When CaLaFeVO₆ (Pc) is calculated with r²SCAN+U, the 11 component of the elastic stiffness tensor in Voigt notation is 312 GPa, the 12 component of the elastic stiffness tensor in Voigt notation is 129 GPa, the 13 component of the elastic stiffness tensor in Voigt notation is 128 GPa, the 22 component of the elastic stiffness tensor in Voigt notation is 279 GPa, the 23 component of the elastic stiffness tensor in Voigt notation is 115 GPa and the 33 component of the elastic stiffness tensor in Voigt notation is 313 GPa.
We ran r²SCAN+U on CaFeV(P₂O₇)₂ (P1) and found that its 24 component of the elastic stiffness tensor in Voigt notation is 7.3 GPa, its 25 component of the elastic stiffness tensor in Voigt notation is -10.3 GPa, its 26 component of the elastic stiffness tensor in Voigt notation is 9.8 GPa, its 34 component of the elastic stiffness tensor in Voigt notation is 2.5 GPa, its 35 component of the elastic stiffness tensor in Voigt notation is 16.0 GPa and its 36 component of the elastic stiffness tensor in Voigt notation is 12.6 GPa.
We ran r²SCAN+rVV10 on BiIn₃S₄ (Cc) and found that its 46 component of the elastic stiffness tensor in Voigt notation is -2.5 GPa.
We ran r2SCAN on Y₃FeAg (P2₁/m) and found that its 11 component of the elastic stiffness tensor in Voigt notation is 89.1 GPa, its 12 component of the elastic stiffness tensor in Voigt notation is 37.5 GPa, its 13 component of the elastic stiffness tensor in Voigt notation is 43.4 GPa, its 22 component of the elastic stiffness tensor in Voigt notation is 81.9 GPa, its 23 component of the elastic stiffness tensor in Voigt notation is 45.9 GPa and its 33 component of the elastic stiffness tensor in Voigt notation is 84.8 GPa.
When NaSr₄Sb₃O₁₂ (P2₁/c) is calculated with r2SCAN, the 46 component of the elastic stiffness tensor in Voigt notation is 2.2 GPa.
When GdMn₁₂ (Imm2) is calculated with r2SCAN, the 44 component of the elastic stiffness tensor in Voigt notation is 63.7 GPa, the 55 component of the elastic stiffness tensor in Voigt notation is 65.7 GPa and the 66 component of the elastic stiffness tensor in Voigt notation is 41.6 GPa.
When V₃CrGa₂C₂ (P3m1) is calculated with r2SCAN, the 11 component of the elastic stiffness tensor in Voigt notation is 328 GPa, the 12 component of the elastic stiffness tensor in Voigt notation is 70.9 GPa, the 13 component of the elastic stiffness tensor in Voigt notation is 106 GPa, the 33 component of the elastic stiffness tensor in Voigt notation is 298 GPa, the 44 component of the elastic stiffness tensor in Voigt notation is 138 GPa and the 14 component of the elastic stiffness tensor in Voigt notation is 4.6 GPa.
When Rb₂Mn₂C₁₂O₁₂·2H₂O (P2₁/c) is calculated with r²SCAN+rVV10, the 11 component of the elastic stiffness tensor in Voigt notation is 66.3 GPa, the 12 component of the elastic stiffness tensor in Voigt notation is 22.6 GPa, the 13 component of the elastic stiffness tensor in Voigt notation is 36.7 GPa, the 22 component of the elastic stiffness tensor in Voigt notation is 58.2 GPa, the 23 component of the elastic stiffness tensor in Voigt notation is 28.0 GPa and the 33 component of the elastic stiffness tensor in Voigt notation is 113 GPa.